Calculated properties

Compound	Case	Functional	Remark	Result
amorphous ZrSiO₄ with one added Ni atom	charge +1, Fermi level at the gap centre, ⟨lowest-energy site⟩ averaged over the simulation cells	HSE06 on r2SCAN geometries	not checked against measurements; a learned potential made the glass	dissolution energy with respect to a free Ni atom -3.54 eV
Ir(Me-amd)(CO)2 adsorbed on Ir(111) precovered with 6.2 CH3 per nm²	1.61 nm² cell, Me-amd: N,N'-dimethylacetamidinate	rev-vdW-DF2	this method missed its lab check on clean surfaces	adsorption energy, with more negative values meaning stronger binding -1.79 eV; change in adsorbate binding energy from the clean surface (positive = weakened, negative = strengthened) 1.60 eV